Formula & Space group & Theory & Remark & CdSbTe$_{2}$Cl–ZnSbTe$_{2}$Cl mixing energy (C2/m endmembers as reference) [meV atom⁻¹] \\
\hline
ZnCdSb2Te4Cl2 & C2/m & DFT (PBEsol) & doubtful: the cell and its end members may not have kept one structure & 13.39 \\